reaction Rh(CH2CHCH2)(CO)2(g) + 2 N2O(g) → Rh(s) + CO2(g) + C2H2(g) + 2 CO(g) + 3/2 H2(g) + 2 N2(g) by r2SCAN+rVV10//rev-vdW-DF2 (remark: this method missed its lab check, putting depositions too far uphill) => E<sub>elec</sub>(products) − E<sub>elec</sub>(reactants) -1.03 eV, Gibbs free energy of reaction at 200 °C and 1 bar partial pressure of each gas -4.47 eV, Gibbs free energy of reaction at 300 °C and 1 bar partial pressure of each gas -5.08 eV, Gibbs free energy of reaction at 400 °C and 1 bar partial pressure of each gas -5.69 eV
reaction Ru(C6H6)(tmm)(g) + 4 O2(g) → Ru(s) + C6H6(g) + 4 CO2(g) + 3 H2(g), tmm: trimethylenemethane by rev-vdW-DF2 (remark: this method missed its lab check, putting depositions too far uphill) => E<sub>elec</sub>(products) − E<sub>elec</sub>(reactants) -17.36 eV, Gibbs free energy of reaction at 200 °C and 1 bar partial pressure of each gas -19.43 eV, Gibbs free energy of reaction at 300 °C and 1 bar partial pressure of each gas -19.77 eV, Gibbs free energy of reaction at 400 °C and 1 bar partial pressure of each gas -20.13 eV
reaction MoCp(CO)2(NO)(g) → Mo(s) + 1/2 C2H4(g) + C2H2(g) + HCN(g) + 3 CO(g) by rev-vdW-DF2 (remark: this method missed its lab check, putting depositions too far uphill) => E<sub>elec</sub>(products) − E<sub>elec</sub>(reactants) 5.37 eV, Gibbs free energy of reaction at 200 °C and 1 bar partial pressure of each gas 1.66 eV, Gibbs free energy of reaction at 300 °C and 1 bar partial pressure of each gas 0.96 eV, Gibbs free energy of reaction at 400 °C and 1 bar partial pressure of each gas 0.27 eV